First-principles data

DFT-r2SCAN gives MnIr3Al4 (No. 47) an average Bader charge of Mn of -0.50 e, an average Bader charge of Ir of -2.62 e and an average Bader charge of Al of 2.09 e.
r2SCAN+rVV10 gives NpCl4F (I4/m) an average Bader charge of Np of 2.51 e, an average Bader charge of Cl of -0.45 e and an average Bader charge of F of -0.72 e.
DFT-r2SCAN gives Pd2Pt (I4/mmm) an average Bader charge of Pd of 0.07 e and an average Bader charge of Pt of -0.13 e.
DFT-r2SCAN predicts that Hf8CN4 (R-3m) has an average Bader charge of Hf of 1.30 e, an average Bader charge of C of -2.44 e and an average Bader charge of N of -2.00 e.
DFT-r2SCAN gives BaRhGa2 (No. 59) an average Bader charge of Ba of 1.17 e, an average Bader charge of Rh of -1.11 e and an average Bader charge of Ga of -0.03 e.
r2SCAN+rVV10 gives La6CP2 (No. 14) an average Bader charge of La of 0.94 e, an average Bader charge of C of -1.93 e and an average Bader charge of P of -1.85 e.
DFT-r2SCAN gives TiCrAlC (No. 186) an average Bader charge of Ti of 1.40 e, an average Bader charge of Cr of 0.68 e, an average Bader charge of Al of -0.31 e and an average Bader charge of C of -1.77 e.
DFT-r2SCAN gives Ta2CoNi6 (No. 12) an average Bader charge of Ta of 1.26 e, an average Bader charge of Co of -0.40 e and an average Bader charge of Ni of -0.35 e.
DFT-r2SCAN gives Ag2SiAs2 (No. 122) an average Bader charge of Ag of 0.17 e, an average Bader charge of Si of 1.38 e and an average Bader charge of As of -0.86 e.
DFT-r2SCAN predicts that La2Pd5Zn3 (No. 72) has an average Bader charge of La of 1.58 e, an average Bader charge of Pd of -0.73 e and an average Bader charge of Zn of 0.16 e.
DFT-r2SCAN predicts that GdB2C2 (P4/mbm) has an average Bader charge of Gd of 1.74 e, an average Bader charge of B of 1.73 e and an average Bader charge of C of -2.60 e.
r2SCAN+rVV10 gives C11H10ClNO2S (No. 2) an average Bader charge of C of 0.23 e, an average Bader charge of H of 0.09 e, an average Bader charge of O of -1.19 e, an average Bader charge of N of -1.27 e, an average Bader charge of S of 0.52 e and an average Bader charge of Cl of -0.30 e.
r2SCAN+rVV10 gives h-boron nitride an average Bader charge of B of 2.31 e and an average Bader charge of N of -2.31 e.
DFT-r2SCAN gives Sc4PtGeO (No. 63) an average Bader charge of Sc of 1.58 e, an average Bader charge of Pt of -2.68 e, an average Bader charge of Ge of -2.13 e and an average Bader charge of O of -1.51 e.
DFT-r2SCAN gives NbCo4Ir (No. 216) an average Bader charge of Nb of 1.33 e, an average Bader charge of Co of -0.07 e and an average Bader charge of Ir of -1.04 e.
DFT-r2SCAN gives Sc3RhO6 (No. 148) an average Bader charge of Sc of 2.10 e, an average Bader charge of Rh of 1.34 e and an average Bader charge of O of -1.27 e.